Computed values

Task: estimate the r²SCAN result for Zr2PtSi2 (C2/m).
Answer: average volume per atom 17.1 A^3/atom

Task: estimate the r²SCAN result for a (100) slab of In3SeS3 (I-43m, #217).
Answer: H2O adsorption energy ΔE_ads in the molecular state from r2SCAN -0.49 eV

Task: estimate the RPBE result for a (130) slab of Ti3InO (Cmcm, #63).
Answer: RPBE-calculated hydrogen adsorption energy ΔE_H* -0.81 eV

Q: What does r²SCAN give for Zr3CP (Cmcm)?
A: The magnetization M is 0.00 μ_B/atom.

Task: estimate the r²SCAN result for Rb3OF (C2/c, #15).
Answer: bulk modulus K 15 GPa

Q: What does RPBE give for Na5Hg2 (Ibam) (remark: relaxed again to a volume 14% larger than its try's)?
A: The RPBE-calculated nitrogen adsorption energy ΔE_N* is 1.87 eV.

Task: estimate the r²SCAN result for CuHg2AlS4 (I-4, #82).
Answer: r2SCAN high-frequency relative permittivity 8.45

Task: estimate the HSE result for Ag2HgGeTe4 (I-42m).
Answer: theoretical direct band gap 0.23 eV

Q: What does HSE give for AgSbTe (Pnma)?
A: The theoretical direct band gap is 0.14 eV and the theoretical band gap including spin-orbit coupling is 0.00 eV.

Q: What does r²SCAN give for Sc2Ni2Pb (Cmmm)?
A: The average volume per atom is 17.9 A^3/atom.

Task: estimate the r²SCAN result for Sc6Cu2O (C2/m, #12).
Answer: average volume per atom 18.3 A^3/atom

Q: What does r2SCAN+rVV10 give for La5RuPb2 (Pbam)?
A: The average volume per atom is 31.9 A^3/atom.

Task: estimate the r²SCAN result for La3SbO7 (Cmcm, #63).
Answer: magnetization M 0.00 μ_B/atom

Q: What does r²SCAN give for Sc2GeN (P6_3/mmc, #194)?
A: The average volume per atom is 15.3 A^3/atom.

Q: What does HSE give for LaAg(CO3)2 (C2/c, #15)?
A: The theoretical direct band gap is 5.01 eV.

Q: What does r2SCAN+rVV10 give for a (101) slab of KTe2F9 (P-1, #2)?
A: The surface energy is 0.25 J/m^2.